Task: estimate the DD-RSH-CAM result for Ba substituting for Al in cubic Al3GaP4 [P-43m] (chemically ordered alloy).
Answer: Ba–P nearest-neighbour bond length for charge +2 2.95 Å, displacement of Ba from the lattice site in charge state +2 0.86 Å, Ba–P nearest-neighbour bond length for charge +1 2.84 Å, displacement of Ba from the lattice site in charge state +1 0.82 Å, Ba–P nearest-neighbour bond length for charge 0 2.82 Å and displacement of Ba from the lattice site in charge state 0 0.70 Å

Q: What does ωB97M-V/C-PCM//B3LYP-D4 give for the oxidative attack of aqueous HO2⁻ on the Ge–Si bond of the Ge(OH)3–SiH3 cluster model of SiGe (stepwise oxidation mechanism, 3 additional explicit waters, etchant concentration 1 mol/L) (remark: this method missed its lab check; ωB97M-V's barriers for Ge and SiGe are far above those from measured etch rates)?
A: The maximum Gibbs energy rise from the reactants or any on- or off-path minimum to a later transition state at 25 °C is 83.7 kJ mol⁻¹ and the log10 of the reaction rate per bond in 1/s from the Eyring equation at 25 °C with 1 M etchant is -1.9.

Task: estimate the rev-vdW-DF2 result for SiCl4 on Si-terminated tetragonal WSi2(112) with 14.5 preadsorbed Si atoms/nm² (1.24 nm² surface supercell) (remark: an adsorbed state may be short-lived; the search may have missed a lower arrangement of the layer).
Answer: net Bader charge of the adsorbate -0.04 e, ΔWF on adsorption -0.13 eV and highest unscaled harmonic adsorbate frequency ω_max 591 cm^-1

Task: estimate the harmonic transition-state theory on rev-vdW-DF2 result for the reaction Ir(Me-amd)(CO)2* + O* → Ir(CO)2* + CH3NC(CH3)(O)NCH3* on Ir(111) precovered with 7.4 O per nm² (1.61 nm² cell, Me-amd: N,N'-dimethylacetamidinate) (remark: this method missed its lab check on clean surfaces' barriers; the barrier may be too high, as the path starts above the reactants' lowest state; a lower path may have been missed; only an estimate, as no saddle converged; may be too fast, as any rise to the separated fragments isn't counted).
Answer: log10 of the forward rate coefficient in s⁻¹ per surface site at 200 °C, for unit coverages of the reactants -7.8, log10 of the forward rate coefficient in s⁻¹ per surface site at 300 °C, for unit coverages of the reactants -3.7 and log10 of the forward rate coefficient in s⁻¹ per surface site at 400 °C, for unit coverages of the reactants -0.7

Task: estimate the DD-PBE0 on HSE06 geometries result for the vacancy-N pair (V(In)–N(O)) in bixbyite In2O3 [Ia-3] (charge 0, spin 1, on the In site with 6 O at a mean 2.19 Å, about C1 symmetry, nucleus: In with 6 O at 2.12 to 2.22 Å, 4.91 Å from the atom with the most spin).
Answer: NQCC of ¹¹⁵In -108 MHz and Voronoi spin population of the atom 0.001 electrons

Task: estimate the r2SCAN result for Ag substituting for Ga in GaP (M_tot = 1 μ_B at q = -1, M_tot = 0 μ_B at q = -2) (remark: from an extrapolated curve; such barriers missed their lab check, and real ones can be far lower).
Answer: classical hole-capture energy barrier from the crossing of the configuration-coordinate curves, initial charge -2 0.96 eV

Task: estimate the DD-PBE0 on HSE06 geometries result for C on O's site next to Ta on Zr's site in monoclinic ZrO2 [P21/c] (charge 0, spin 1/2, on the O site with 4 Zr at a mean 2.21 Å, about C1 symmetry, nucleus: Zr with 6 O at 2.04 to 2.31 Å and 1 C at 2.25 Å, 2.25 Å from the atom with the most spin) (remark: this charge is never the stable one).
Answer: Voronoi spin population of the atom 0.028 electrons

Q: What does r2SCAN give for a single Ar atom inserted into amorphous WSi2 (in one cell, at the highest saddle of the easiest endless path, with nearby atoms Si 2.39, W 2.39, Si 2.80 Å away) (remark: a learned potential made the glass; no mode is imaginary here, as the unstable one also moves the host)?
A: The ω_min of the three Ar vibrational modes in the frozen-host approximation is 156 cm^-1, the rigid-host ν_vib(Ar) for the middle of the three modes is 252 cm^-1 and the highest of the three normal-mode frequencies of argon in a rigid host is 315 cm^-1.

Q: What does RPBE on rescaled r2SCAN geometries give for an isolated 1.83 nm thick (110) slab of tetragonal AlTi [P4/mmm] (hkl in the 4-atom cell basis, number of atomic layers = 13, both surfaces terminated by Al) (remark: this method missed its lab check on elements' work functions)?
A: The work function Φ is 4.06 eV.

Task: estimate the r2SCAN with semicore states result for an O atom (bonded to 1 Ga and 2 Zn at 1.83 to 1.96 Å) (the lower in coupling of 2 such) in amorphous In-Ga-Zn oxide (In:Ga:Zn = 1:1:4) (defect-free, quenched sample 5) (remark: such values missed their lab check; a learned potential made the glass).
Answer: ¹⁷O NMR quadrupolar coupling parameter C_Q 4.74 MHz

Task: estimate the r2SCAN result for Cu on Zr's site in ZrSiO4 [I41/amd] (remark: the spin is unsure; this charge state isn't settled).
Answer: on-site magnetic moment of Cu in the 0 charge state, integrated over the PAW sphere 0.98 μB

Q: What does r2SCAN give for Ta at an interstitial site in sapphire (Al2O3) (M_tot = 2 μ_B at q = +1, M_tot = 1 μ_B at q = 0) (remark: such values missed their lab check)?
A: The Franck–Condon shift dFC in charge state +1, from the geometry of charge state 0 is 1.68 eV, the mean number of phonons emitted (Huang–Rhys factor) on relaxing in charge state +1 from the charge 0 geometry is 45, the effective phonon energy ħΩ in charge state +1, along the +1/0 configuration coordinate is 31 meV, the Franck–Condon shift dFC in charge state 0, from the geometry of charge state +1 is 1.33 eV, the mean number of phonons emitted (Huang–Rhys factor) on relaxing in charge state 0 from the charge +1 geometry is 32 and the effective phonon energy ħΩ in charge state 0, along the +1/0 configuration coordinate is 33 meV.